DFT-HSE06 gives FeB12H12 (P-1) a calculated VBM–CBM gap of 3.40 eV.
DFT-r2SCAN gives W7Mo4Cr (P1) a worst-axis ρ0λ of 13.2 ×10⁻¹⁶ Ω m².
DFT-r2SCAN gives Tm4CeN5 (I4/m) a NN Tm–N separation of 2.38 Å and a NN Ce–N separation of 2.42 Å.
r2SCAN+rVV10 predicts that BaLiAs (P-6m2) has a mean net atomic charge of Li from Bader analysis of 0.85 e, a mean net atomic charge of Ba from Bader analysis of 1.26 e and a mean net atomic charge of As from Bader analysis of -2.10 e.
DFT-r2SCAN gives ReCsO2Cl4 (P21/c) a bulk modulus of 9 GPa.
DFT-r2SCAN predicts that Sc6P5S (C2/m) has a mean imaginary dielectric constant ε₂ due to interband transitions at wavelengths of 800 to 2500 nm of 3.2.
DFT-r2SCAN predicts that face-centered cubic potassium has a dNN(K–K) of 4.77 Å.
DFT-r2SCAN predicts that Ag2SrF8 (I422) has a mean net atomic charge of Ag from Bader analysis of 1.55 e, a mean net atomic charge of Sr from Bader analysis of 1.76 e and a mean net atomic charge of F from Bader analysis of -0.61 e.